Simulation summary

- La2BC2 (C2/m, #12): DFT-r2SCAN unscreened Drude plasma frequency ħω_p 4.11 eV, lowest bare plasma energy over all polarisations 3.58 eV, lowest plasmon energy ħω_pl 5.56 eV, solar-weighted absorptance of an optically thick sample 61 %, fraction of daylight transmitted by a 10-nm-thick film 64 %, hyperbolic spectral bandwidth Δ(ħω) 0.00 eV
- intermetallic CaY5 (Amm2, #38): DFT-r2SCAN interstitial electron count per f.u. 0.07
- intermetallic VCuAl2 (P4/mmm, #123): DFT-r2SCAN absorption cross section per unit volume of a small sphere in water from 400 to 700 nm 13 μm²/μm³, absorption cross section per unit volume of a small sphere in water from 700 to 1350 nm 5.9 μm²/μm³
- MgNiIr4Ga2 (P4/mmm): DFT-r2SCAN mean Bader effective charge Q_B of Mg 1.63 e, mean Bader effective charge Q_B of Ni 0.43 e, mean Bader effective charge Q_B of Ir -0.92 e, mean Bader effective charge Q_B of Ga 0.80 e